Computed values

Within DFT (PBEsol), Au3CsS2 [P-3m1] is found to have a lowest optical-branch frequency at the BZ center (negative for an imaginary mode) of 40.73 cm^-1.
Cu3N [Pm-3m] (+1.6% biaxial strain in the (110) plane) was studied in DFT (PBEsol), where its lowest optical-branch frequency at the BZ center (negative for an imaginary mode) equals 81.70 cm^-1.
Within HSE06 hybrid DFT, Sc2N [P63mc] (+2.4% biaxial strain in the (11-20) plane) is found to have a lowest optical-branch frequency at the BZ center (negative for an imaginary mode) of 55.30 cm^-1.
Within r2SCAN meta-GGA, AgFr2AsCl6 [Fm-3m] ((001)-plane biaxial strain: +2.4%, cell clamped out of plane) is found to have a lowest optical-branch frequency at the BZ center (negative for an imaginary mode) of 23.40 cm^-1, an orientationally averaged electronic relative permittivity ε_r,∞ of 4.283, a directionally averaged long-wavelength refractive index of 2.070 and a double refraction (n_e − n_o) of 0.047.